crystal	space group	case	method	remark	energy of formation [eV/atom]	measured
trigonal InGaB2P2Sb2	P3m1	(1+1) SL	DFT-LDA	-	0.07	-
hexagonal Cu3Sn intermetallic	P63/mmc	-	SevenNet-0 (machine-learned potential)	-	-0.01	Cu3Sn (phase not stated): formation enthalpy = -8 kcal/mol (298 K)
ZrTiN	Pmn21	-	GGA-PBEsol	doubtful: it includes the strain energy of another functional's geometry	-1.39	-
trigonal CoPtNi2Cu2 intermetallic	P3m1	(2+2) SL	GGA-PBEsol	-	0.06	-
hexagonal titanium tungsten selenide (TiWSe4)	P-6m2	-	DFT-LDA	doubtful: it includes the strain energy of another functional's geometry	-0.79	-
MgNb3	Pm-3n	-	WC	doubtful: it includes the strain energy of another functional's geometry	0.29	-
monoclinic Mg3In3SiGe	Pm	(1+1) SL	RPBE	-	0.04	-
In4AlGaN6	Pm	1 + 1 superlattice	PET-OMAD-S+D3(BJ) (machine-learned potential)	-	-0.33	-
monoclinic In2AlGaSb2As2	Pc	(2+2) SL	PET-OMAD-S (machine-learned potential)	-	-0.17	-
monoclinic lead tin sulfide (Pb5SnS6)	C2/m	-	PET-OMat-S (machine-learned potential)	-	-0.53	-
tetragonal cerium hafnium oxide (CeHfO4)	P4/mmm	(1+1) SL	MACE-MPA-0+D3(BJ) (machine-learned potential)	-	-3.66	-
tetragonal TiNbRu2 intermetallic	P4/mmm	-	MACE-MPA-0 (machine-learned potential)	-	-0.49	-
monoclinic Sb3AlAs2P2	Pm	(2+2) SL	TPSS	doubtful: it includes the strain energy of another functional's geometry	0.00	-
IrNi3	R-3m	-	GGA-PBE	-	0.06	-
monoclinic CsK3Cd2Hg2Sb4	Pm	(1+1) SL	PET-MAD-S 1.6+D3(BJ) (machine-learned potential)	-	-0.48	-
tetragonal Th2P2SeS	P4mm	(1+1) SL	MACE-MPA-0 (machine-learned potential)	-	-1.49	-
BaSrCd4As4	P-3m1	1 + 1 superlattice	r²SCAN	-	-0.79	-
orthorhombic HfTiSiGe	Pmma	(2+2) SL	PET-MAD-S 1.6 (machine-learned potential)	-	-0.45	-
InGaS2	-	sheet	PBE+D3	doubtful: it includes the strain energy of another functional's geometry	-0.58	-
monoclinic hafnium tin oxide (HfSnO4)	P21/c	-	r²SCAN	doubtful: it includes the strain energy of another functional's geometry	-2.86	-
Ti2TaNbCu2Ru2	Pmm2	2 + 2 superlattice	GGA-PBEsol	-	-0.23	-
orthorhombic In2Al2SbAsP2	Pmm2	(3+3) SL	TPSS	doubtful: it includes the strain energy of another functional's geometry	-0.27	-
MgCdZn2O4	P3m1	2 + 2 superlattice	SevenNet-0 (machine-learned potential)	-	-1.63	-
WAl5	P6322	-	GGA-PBEsol	-	-0.16	-
trigonal In3GaTe2SeS	P3m1	(3+3) SL	r2SCAN+D3(BJ)	-	-0.50	-
orthorhombic zirconium hafnium tantalum germanide (Zr2HfTaGe4)	Pmmm	(1+1) SL	GGA-PBE	-	-0.43	-
tetragonal Mg3Sb2As2P2	P-42m	(2+2) SL	GGA-PBEsol	-	-0.09	-
rhombohedral Mg2STe	R3m	-	PBEsol+D3	doubtful: it includes the strain energy of another functional's geometry	-1.09	-
orthorhombic indium aluminum nitride (InAl2N3)	Imm2	-	PBEsol+D3(BJ)	doubtful: it includes the strain energy of another functional's geometry	-0.98	-
tin disulfide	-	atomically thin sheet	PBE+D3(BJ)	-	-0.47	-
trigonal Cs2Ta2Se3S3	P3m1	(2+2) SL	PET-OMat-S (machine-learned potential)	-	-1.09	-
tetragonal zirconium nitride (Zr2N)	P42/mnm	-	SevenNet-l3i5 (machine-learned potential)	-	-1.25	-